Computed values

At the transition-state theory on r2SCAN+rVV10 level, a single H adatom on Al(110) (remark: this method missed its lab check on barriers) shows a jump rate per path in the next-easiest direction after the easiest at 25 °C of 1.9e+06 s⁻¹, a jump rate per path in the next-easiest direction after the easiest at 100 °C of 4.1e+07 s⁻¹, a jump rate per path in the next-easiest direction after the easiest at 250 °C of 1.4e+09 s⁻¹ and a jump rate per path in the next-easiest direction after the easiest at 400 °C of 9.8e+09 s⁻¹.

At the transition-state theory on r2SCAN+rVV10 level, an adsorbed Co monomer on a pseudomorphic Ag double layer on Mo(110) (remark: not checked against measurements; a lower site may have been missed; a lower route may have been missed; the added element's arrangement is assumed) shows a jump rate per path in the next-easiest direction after the easiest at 25 °C of 700000 s⁻¹, a jump rate per path in the next-easiest direction after the easiest at 100 °C of 1.5e+07 s⁻¹, a jump rate per path in the next-easiest direction after the easiest at 250 °C of 5.1e+08 s⁻¹ and a jump rate per path in the next-easiest direction after the easiest at 400 °C of 3.6e+09 s⁻¹.